DFT results

1. fluorinated In2O3(111) surface of the bixbyite phase at a F coverage of 3.4 nm⁻², reaction In(NMe3)* + 3 F* → In vacancy + InF3(NMe3)(g) at a top In atom (originally bonded to 3 O and 3 F), 1.78 nm^2 surface supercell: RPBE//r²SCAN+rVV10 (remark: not checked against measurements; a state may be metastable) energy to desorb the etch product 2.24 eV
2. the aqueous cleavage of the Si-N bond of Si(OH)3-NH2 (a cluster model of silicon nitride) by HF, 4 further explicit waters, etchant at 1 mol/L, associative path: r²SCAN-D4/SMD//B3LYP-D4 (remark: this method missed its lab check; the change with temperature is unreliable; ωB97M-V's Si-N barriers are far below those from measured etch rates) log10 of the per-bond transition state theory rate in s⁻¹ at 80 °C in 1 M etchant 10.7
3. Al2O3 film on the GaN(0001) substrate, Al atom (bonded to 4 O at 1.66 to 1.92 Å; 2.3 Å from the defect's centre; 4.2 Å into the amorphous Al2O3 from the interface at the N face (000-1) of GaN) at interstitial H (charge +1; 2.1 Å into the amorphous Al2O3 from the interface at the N face (000-1) of GaN) in a stack: PBEsol ΔSCF on HSE06 geometries (remark: atoms' shifts narrowly missed their lab check; one small model of the interface; the glass has partly ordered; includes a wider rearrangement of the stack; the frozen core made Al's shifts 12% off in test molecules) Al 2p binding energy shift relative to the average inside the defect-free amorphous Al2O3 0.27 eV, initial-state contribution to the Al 2p core-level shift relative to the mean line position inside defect-free amorphous Al2O3 0.22 eV, core-hole relaxation contribution to the Al 2p chemical shift vs. the defect-free a-Al2O3 interior average 0.05 eV
4. Ir(111)/Si-terminated 3C-SiC(111) coincidence interface containing Mn, interfacial solute density of one atom per 0.77 nm², 4:3 surface cells in coincidence at 30°, SiC side strained by 1.9% and 1.9%: RPBE (remark: not checked against measurements; an idealized interface, with no sites tried inside the SiC) ΔE_seg for the most stable segregation site, bulk Ir substitutional reference (negative = attractive) -0.24 eV